At the HSE06 on r²SCAN+rVV10 geometries level, Zn/Ti co-doped rocksalt GaN with 12.5% Zn and 12.5% Ti on the cation sites (fully relaxed, single Ga₃₆Zn₆Ti₆N₄₈ SQS) (remark: the same calculation in r2SCAN+rVV10 missed its lab check) shows a total energy difference with respect to the wurtzite phase of 697.4 meV per formula unit.

According to DFT (PBEsol), La-substituted AlN in the zinc blende structure, with a La cation site fraction of 4.17% (fully relaxed, single Al₄₆La₂N₄₈ SQS) (remark: not checked against measurements) has a total energy difference with respect to the wurtzite phase of 49.8 meV per formula unit.

At the HSE06 on r²SCAN+rVV10 geometries level, NaCl-type Ga₀.₇₅Sc₀.₂₅N with Gd substituting 12.5% of the cations (fully relaxed, single Ga₃₀Sc₁₂Gd₆N₄₈ SQS) (remark: the same calculation in r2SCAN+rVV10 missed its lab check) shows a total energy difference with respect to the wurtzite phase of 427.9 meV per formula unit.

According to r²SCAN+rVV10, layered hexagonal (held flat) AlN with Lu on 41.7% of the cation sites (stress-free, one quasi-random Al28Lu20N48 cell) (remark: not checked against measurements) has a total energy difference with respect to the wurtzite phase of 127.6 meV per formula unit.

According to HSE06 on r²SCAN+rVV10 geometries, Ga-substituted AlN in the zinc blende structure, with a Ga cation site fraction of 8.33% (fully relaxed, single Al₄₄Ga₄N₄₈ SQS) (remark: not checked against measurements) has a total energy difference with respect to the wurtzite phase of 47.3 meV per formula unit.

At the DFT (PBEsol) level, layered hexagonal (held flat) AlN with Y on 4.17% of the cation sites (stress-free, one quasi-random Al46Y2N48 cell) (remark: not checked against measurements) shows a total energy difference with respect to the wurtzite phase of 183.9 meV per formula unit.

According to HSE06 on r²SCAN+rVV10 geometries, NaCl-type ZnO with Mg substituting 25% of the cations (fully relaxed, single Zn₃₆Mg₁₂O₄₈ SQS) (remark: the same calculation in r2SCAN+rVV10 missed its lab check) has a total energy difference with respect to the wurtzite phase of 153.6 meV per formula unit.

At the DFT (PBEsol) level, cubic rocksalt (B1) GaN doped with zirconium on 18.8% of the cation sites, charge-balanced by vacancies on 6.25% of the cation sites (fully relaxed, single Ga₃₆Zr₉N₄₈ SQS) (remark: the same calculation in r2SCAN+rVV10 missed its lab check) shows a total energy difference with respect to the wurtzite phase of 404.4 meV per formula unit.

At the DFT (r2SCAN) level, layered hexagonal (held flat) AlN with Sc on 41.7% of the cation sites, with the dopants confined to every second basal plane (stress-free, Al28Sc20N48 cell) (remark: not checked against measurements) shows a total energy difference with respect to the wurtzite phase of 90.6 meV per formula unit.

According to DFT (PBEsol), Yb-substituted AlN in the zinc blende structure, with an Yb cation site fraction of 16.7% (fully relaxed, single Al₄₀Yb₈N₄₈ SQS) (remark: not checked against measurements) has a total energy difference with respect to the wurtzite phase of 73.5 meV per formula unit.

According to DFT (PBEsol), zinc blende ZnO with Li on 4.17% of the cation sites and Ga on 4.17% of the cation sites (stress-free, one quasi-random Zn44Li2Ga2O48 cell) (remark: not checked against measurements) has a total energy difference with respect to the wurtzite phase of 21.2 meV per formula unit.

According to DFT (r2SCAN), zinc-substituted zincblende Al₀.₇₅Sc₀.₂₅N with a cation-site dopant fraction of 18.8% balanced by vacancies at 6.25% of the nitrogen positions (fully relaxed, single Al₂₇Sc₁₂Zn₉N₄₅ SQS) (remark: not checked against measurements) has a total energy difference with respect to the wurtzite phase of 95.8 meV per formula unit.